Simulation summary

Within SevenNet-0 (machine-learned potential), a selenium-on-oxygen substitution (SeO) in ilmenite-type LN (1 in 24) is found to have a substitution energy of 3.6 eV.

Bi substituting for Cd in Mg2CdZnS4 (I-42m) (1 in 4) was studied in rev-vdW-DF2 (remark: doubtful: it includes the strain energy of another functional's geometry), where its substitution energy equals 2.5 eV.

A silicon-on-carbon substitution (SiC) in niobium subcarbide (Pnma) (1 in 8) was studied in rev-vdW-DF2 (remark: doubtful: it includes the strain energy of another functional's geometry), where its substitution energy equals 3.0 eV.

Within DFT (LDA), P substituting for Te in HgTe (F-43m) (1 in 16) is found to have a substitution energy of 0.8 eV.

A calcium-on-lanthanum substitution (CaLa) (next to 8 La, 2 Ru and 2 Sn) in La4RuSn (C2/c) (1 in 16) was studied in DFT-PBEsol (remark: doubtful: the cells may differ in a second way, such as a distortion that only some of them made, so their differences needn't come from the stated change), where its substitution energy equals 0.1 eV.

Within vdW-DF2, Si substituting for C (next to 3 Ta and 3 Zr) in Zr2Ta2WC5 (C2/m) (1 in 15) (remark: doubtful: it includes the strain energy of another functional's geometry) is found to have a substitution energy of 3.3 eV.

Within DFT-PBEsol, a phosphorus-on-oxygen substitution (PO) (next to 1 Mg and 3 Ti) in pseudobrookite magnesium dititanate (1 in 30) is found to have a substitution energy of 7.7 eV.

Within DFT-r2SCAN, an antimony-on-germanium substitution (SbGe) in GeInO3 (P-31m) (1 in 6) (remark: doubtful: two programs disagree under PBEsol) is found to have a substitution energy of 2.3 eV.

A germanium-on-oxygen substitution (GeO) in rock-salt barium monoxide (Fm-3m) (1 in 27) was studied in DFT-PBEsol, where its substitution energy equals 7.7 eV.

A lead-on-silicon substitution (PbSi) (3-fold site) in FeSc2Si2 (C2/m) (1 in 12) was studied in DFT-HSE06, where its substitution energy equals 2.8 eV.

A cadmium-on-indium substitution (CdIn) (next to 4 Ag and 8 Ti) in AgIn3Ti4 (Fmmm) (1 in 12) was studied in TM (remark: doubtful: it includes the strain energy of another functional's geometry), where its substitution energy equals 0.6 eV.

Fe substituting for Ni (site 1 of 2) in Ni3AgAl4 (P4/mmm) (1 in 12) was studied in SevenNet-l3i5 (machine-learned potential), where its substitution energy equals 0.3 eV.

A niobium-on-molybdenum substitution (NbMo) (12-fold site) in B2Mo3 (P4/mbm) (1 in 18) was studied in PET-OMat-S (machine-learned potential), where its substitution energy equals -0.2 eV.

An antimony-on-tin substitution (SbSn) in MgS4SnTl2 (I-42m) (1 in 4) was studied in DFT-PBEsol, where its substitution energy equals 1.5 eV.

A germanium-on-selenium substitution (GeSe) in stannite CZTSe (1 in 16) was studied in r2SCAN+SOC (remark: doubtful: it includes the strain energy of another functional's geometry), where its substitution energy equals 2.2 eV.

Within r2SCAN+D3(BJ)-ATM, a strontium-on-barium substitution (SrBa) (10-fold site) in Ba2Bi2Ge (C2/m) (1 in 12) is found to have a substitution energy of 0.4 eV.

Within PET-OMat-S (machine-learned potential), a titanium-on-zirconium substitution (TiZr) in Bi2FeHf3Zr3 (P31m) (1 in 9) is found to have a substitution energy of 0.4 eV.

A silver-on-gold substitution (AgAu) in Au2MnPd9 (P4/mmm) (1 in 4) was studied in DFT (LDA) (remark: doubtful: it includes the strain energy of another functional's geometry), where its substitution energy equals 0.1 eV.

An iron-on-lead substitution (FePb) (site 2 of 2) in lead(II,IV) oxide (Pbam) (1 in 12) was studied in DFT-PBEsol (remark: doubtful: it relaxed to a cell whose proportions differ from the given one's by over 8%), where its substitution energy equals 1.1 eV.

A silver-on-silicon substitution (AgSi) (next to 3 Co and 6 Ti) in CoSiTi (P-62m) (1 in 9) was studied in SOGGA11 (remark: doubtful: it includes the strain energy of another functional's geometry), where its substitution energy equals 3.1 eV.

An antimony-on-tellurium substitution (SbTe) (site 3 of 8) in HfPtTe8Zr2 (P3m1) (1 in 32) was studied in r2SCAN+D3(BJ)+SOC (remark: doubtful: it includes the strain energy of another functional's geometry), where its substitution energy equals 1.4 eV.

An oxygen-on-nitrogen substitution (ON) (next to 5 In and 1 Sc) in ordered Sc0.5In0.5N (Pmma) (1 in 16) was studied in r2SCAN+rVV10, where its substitution energy equals -2.1 eV.

Within PET-OMat-S (machine-learned potential), a selenium-on-indium substitution (SeIn) in pyrochlore indium disilicate (1 in 8) is found to have a substitution energy of 4.6 eV.

A beryllium-on-indium substitution (BeIn) in phi-AgIn2 (1 in 16) was studied in MS-PBEl (remark: doubtful: it includes the strain energy of another functional's geometry), where its substitution energy equals 1.3 eV.